According to r2SCAN, a (100)-oriented surface of tetragonal GaIrZr₄ (#97) (9.9 Å thick film) has an average distance from each atom to its closest neighbor of 2.718 Å, an extent of the slab's atomic coordinates along the surface normal of 8.198 Å and a smallest interatomic separation of 2.572 Å.

At the SevenNet-0 (machine-learned potential) level, V2Pd3Au3 (Fmmm) shows an average volume per atom of 16.0 Å3/atom.

According to BEEF-vdW, a (010) film of Ag5Cu (about 8 Å thick ({11-20} on the underlying hexagonal axes)) has a workfunction of 4.40 eV.

According to PBEsol, a (100)-oriented surface of tetragonal S₂SeTe₂Zn₅ (#119) (6.1 Å thick film) has a calculated direct gap Eg,dir of 1.266 eV.

At the LDA level, monoclinic In₃S₅SeY₃ (#8) (remark: doubtful: it includes the strain energy of another functional's geometry) shows a formation enthalpy of -1.46 eV per atom.

At the HSE06 level, a (110)-oriented surface of tetragonal Cu₅Pd₄ (#139) (5.7 Å thick film) shows a calculated energy gap of 0.00 eV.

At the r2SCAN level, triclinic CoNi₃Pt₄ (#1) shows a formation enthalpy of -0.11 eV per atom.

According to HSE06, Sn_Ta (next to 4 Ga, 8 Ta and 3 Zr) in orthorhombic Ga₂Ta₃Zr (#42) (1 of 18 replaced) has a mean density of states in a window of roughly ±0.4 eV centred on EF of 0.366 states/eV per atom.

According to r2SCAN, V_Ba⁰ (next to 12 Ba and 2 Ca) in tetragonal ordered Ba₀.₇₅Ca₀.₂₅ (#123) (Ca-rich limit, 32-atom supercell) has a formation energy of 1.00 eV.

At the rVV10 level, V_Se⁰ (site 3 of 3) in trigonal ordered PtS₀.₈Se₁.₂ (#164) (vs. pure elements, 60 atoms/cell) shows a formation energy of 1.62 eV.

At the PBEsol level, a (101̄0)-oriented surface of hexagonal nickel monogermanide (#191) (5.7 Å thick film) shows an E_surf of 1.60 J/m2.

At the PBEsol level, the (001) surface of Ti3CN2 (Cmcm) (8.5 Å film) shows an E_surf of 1.58 J/m2.